Within r2SCAN meta-GGA, a substitutional Ga impurity at the Hg site (site 1 of 2) in Hg₃Cd₅Te₈ in Fmm2 (substitution level 1/6) is found to have a computed largest gap near E_F of 0.407 eV and a computed E_LUMO − E_HOMO of 0.000 eV.
Within r2SCANh, HgGeF6 in R-3 is found to have a computed largest gap near E_F of 4.553 eV and a computed E_LUMO − E_HOMO of 4.553 eV.
antifluorite Na2Se in Fm-3m was studied in DD-r2SCANH, where its computed largest gap near E_F equals 4.033 eV and its computed E_LUMO − E_HOMO equals 4.033 eV.
Within HSE06 hybrid DFT, the neutral O interstitial in Zn₂HgSSe₂ in Pm (24-atom supercell) is found to have a computed largest gap near E_F of 1.819 eV and a computed E_LUMO − E_HOMO of 1.819 eV.
A substitutional In impurity at the Al site (site 2 of 2) in AlGa₃Se₄ in P3m1 (25% In-doped) was studied in TASK, where its computed largest gap near E_F equals 1.635 eV and its computed E_LUMO − E_HOMO equals 1.635 eV.
A substitutional In impurity at the Hg site (site 8 of 8) in Hg₈Cd₂S₅Se₅ in Cm (substitution level 1/16) was studied in HSE06 hybrid DFT, where its computed largest gap near E_F equals 0.273 eV and its computed E_LUMO − E_HOMO equals 0.000 eV.
Within SOGGA, a 2D sheet of CuSO₄ is found to have a computed largest gap near E_F of 3.115 eV and a computed E_LUMO − E_HOMO of 0.351 eV.
Within HSE06 hybrid DFT, Se substituting for Te (next to 2 Cd and 2 Hg) in Cd2HgZnTe4 in Amm2 (1 in 16) is found to have a computed largest gap near E_F of 1.062 eV and a computed E_LUMO − E_HOMO of 1.062 eV.